Computed values

* Ti3Pt [Pm-3n], +3% uniaxial strain along [111], other dimensions held: MEAM (force field) energy relative to the unstrained cell 9.268 meV/atom, uniaxial stress, positive in tension 5.864 GPa